Computed values

Crystal & Space group & System & Method & Remark & Result \\
\hline
CdCrF$_6$ & R$\bar{3}$, #148 & Bi-for-Cd substitution, 1 in 4 & LDA+U & - & theoretical ε(lowest unoccupied) − ε(highest occupied) 0.000 eV \\
pyrochlore Sc$_2$Mn$_2$O$_7$ & - & Re-for-Mn substitution, 1 in 8 & DFT (PBEsol) & - & theoretical ε(lowest unoccupied) − ε(highest occupied) 0.000 eV \\
HgZn$_5$Te$_6$ & R3, #146 & Br-for-Te substitution (site 2 of 4), 1 in 12 & hybrid DFT (HSE06) & - & theoretical ε(lowest unoccupied) − ε(highest occupied) 0.000 eV \\
hexagonal LiO & P63/mmc & Ge substituting for Li (site 2 of 2), 1 in 16 & HISS & - & theoretical ε(lowest unoccupied) − ε(highest occupied) 2.693 eV; net spin magnetisation per cell 3 μ_B; largest on-site spin moment 0.472 μ_B \\
Si$_2$GeSn & Fmm2, #42 & In-for-Si substitution, 1 in 16 & DFT (PBEsol) & - & theoretical ε(lowest unoccupied) − ε(highest occupied) 0.000 eV \\
beta-gallium(III) selenide & Cc, #9 & Rh-for-Ga substitution (site 1 of 2), 8.33% Rh & HSEsol & - & theoretical ε(lowest unoccupied) − ε(highest occupied) 0.843 eV \\
Cu2ZnSnSe4 & I-42m & Mo substituting for Sn, 1 in 5 & DFT (PBEsol) & - & theoretical ε(lowest unoccupied) − ε(highest occupied) 0.000 eV \\
rock-salt tin selenide & Fm$\bar{3}$m, #225 & Mo-for-Sn substitution, 1 in 16 & hybrid DFT (HSE06) & doubtful: the moment doesn't fit the electron count, so bands are partly filled on this k-mesh & theoretical ε(lowest unoccupied) − ε(highest occupied) 0.000 eV; net spin magnetisation per cell 3 μ_B; largest on-site spin moment 2.672 μ_B \\
InGa6As4Sb3 & P1 & neutral Sb-on-Ga antisite (site 2 of 6), 28-atom cell & hybrid DFT (HSE06) & - & theoretical ε(lowest unoccupied) − ε(highest occupied) 0.154 eV; net spin magnetisation per cell 0.000 μ_B; largest on-site spin moment 0.000 μ_B \\
In$_6$P$_2$As$_3$Sb & Pmm2, #25 & neutral vacancy on the In sublattice (site 4 of 4), 24-atom cell & hybrid DFT (HSE06) & - & theoretical ε(lowest unoccupied) − ε(highest occupied) 0.000 eV \\
ZrTe$_5$ (zirconium pentatelluride) & Cmcm, #63 & - & DFT-LDA & - & theoretical ε(lowest unoccupied) − ε(highest occupied) 0.000 eV \\
CaAuAs & P31m, #157 & Si-for-As substitution (next to 3 Au and 6 Ca), 1 in 9 & hybrid DFT (HSE06) & - & theoretical ε(lowest unoccupied) − ε(highest occupied) 0.000 eV \\
β-lead dioxide & - & - & DFT-LDA & - & theoretical ε(lowest unoccupied) − ε(highest occupied) 0.000 eV \\
Co2B2O5 & P-1 & Fe substituting for Co (site 2 of 2), 1 in 8 & r²SCAN+rVV10 & - & theoretical ε(lowest unoccupied) − ε(highest occupied) 0.565 eV \\
tetragonal copper cadmium germanium selenide & - & - & hybrid DFT (HSE06) & - & theoretical ε(lowest unoccupied) − ε(highest occupied) 0.863 eV \\
hexagonal gallium telluride & P6$_3$/mmc, #194 & P-for-Ga substitution, 25% P & r²SCAN+rVV10 & - & theoretical ε(lowest unoccupied) − ε(highest occupied) 0.000 eV \\